DFT results

BaO2Sr (No. 187), uniaxial strain ∥ [11-20]: +2% by GW (G0W0 from PBE) → theoretical bandgap 4.0 eV
Pd3Sc2Si4Zn (No. 115), same cell size and shape as Y2Pd3ZnSi4 by r2SCAN → theoretical bandgap 0.0 eV